Simulation summary

At the DFT-r2SCAN level, Ge_3≡Ge• + NH2 near the Al2O3/Ge(001) interface (0.5 Å into the germanium from its lower (001) interface with Al2O3 (interface 2)) (remark: one site in one model; its depth differs with its charge; this method missed its lab check) shows a N–H separation at charge state 0 of 1.018 Å, a harmonic N-H stretch wavenumber, charge state 0 of 3487 cm⁻¹, an anharmonic ν̃(N–H) stretch, charge state 0 of 3343 cm⁻¹, a harmonic ν̃(N–D) for defect charge 0 of 2548 cm⁻¹ and an anharmonic ν(N-D), q = 0 of 2471 cm⁻¹.

According to DFT-r2SCAN, an N vacancy with added 2 H near the interface of SiO2 on the polar faces of Al0.25Ga0.75N (1.3 Å into the Al0.25Ga0.75N from interface 1, the metal face, (0001), of Al0.25Ga0.75N against SiO2) (remark: one site in one model; the passivant doesn't stay bonded at the defect; the defect moves or rebonds away from this site; this method missed its lab check) has a N–H separation at charge state +1 of 1.017 Å, a harmonic N-H stretch wavenumber, charge state +1 of 3455 cm⁻¹, an anharmonic ν̃(N–H) stretch, charge state +1 of 3293 cm⁻¹, a harmonic ν̃(N–D) for defect charge +1 of 2524 cm⁻¹ and an anharmonic ν(N-D), q = +1 of 2437 cm⁻¹.